Computed values

With PET-OMat-S (machine-learned potential), we obtain for cubic Mn3Fe8Si5 in Pm-3m a shear modulus (VRH average) of 138.6 GPa, a VRH-averaged elastic modulus E of 356.0 GPa, a C11 of 411.5 GPa, a C12 of 207.5 GPa, a C44 of 170.1 GPa and a Poisson's ratio (Hill) of 0.285.

Calculations on Cr_Fe (12-fold site) in hexagonal Fe2Ge in P-62m (1 out of 18) with PBEsol (remark: doubtful: it relaxed to a cell whose proportions differ from the given one's by over 8%) yield a substitutional energy of 0.83 eV.

Calculations on a freestanding sheet of monoclinic V2Pt3S3Se7 in Cm (layer count 2) with r2SCAN+D3(BJ)-ATM yield a largest atomic spin magnetic moment of 1.258 μB.

With r²SCAN, we obtain for hexagonal ordered GaSb0.25P0.75 in P63mc a ΔH_f of -0.39 eV per atom.

Calculations on the (100) surface of CdHgZnS3 in P21 (12.0 Å film) with HSE06 yield an average nearest-neighbor distance ⟨d_NN⟩ of 2.397 Å, a height difference between the highest and lowest nuclei in the film of 10.19 Å and a shortest nearest-neighbor distance of 2.325 Å.

Calculations on a (100)-oriented tetragonal KAuTe2 surface in P4/mbm (16.1 Å slab) with HSE06 yield an ionization potential of 5.54 eV.

Calculations on a neutral Sn-on-Zr antisite in Zr6AuSn in Pm-3 (32-atom cell) with HSE06 yield a D(E) averaged from about 0.4 eV below to about 0.4 eV above E_F of 0.689 states/eV per atom.

Calculations on a freestanding sheet of MnTeMoO6 with HISS yield an ionization potential of 8.52 eV.

With MACE-MPA-0 (machine-learned potential), we obtain for monoclinic Ta5Pt in C2/m a volume per atom of 17.8 A^3/atom.

With PBEsol, we obtain for monoclinic Cd2MgZn3O6 in Cm a volumetric mass density of 5.722 g cm⁻³, an average nearest-neighbor distance ⟨d_NN⟩ of 2.004 Å, a lattice constant a of 17.92 Å, a b of 3.347 Å, a unit-cell parameter c of 5.238 Å and a conventional-cell β of 90.04 °.

Calculations on a (010)-oriented monoclinic CuAlSTe surface in Cc (7.9 Å slab) with PBEsol yield a calculated band gap E_g of 1.16 eV.

Calculations on the (001) surface of CoCu3Sn6 in P21/c (4.6 Å film) with r²SCAN yield an average nearest-neighbor distance ⟨d_NN⟩ of 2.524 Å, a height difference between the highest and lowest nuclei in the film of 3.799 Å and a shortest nearest-neighbor distance of 2.390 Å.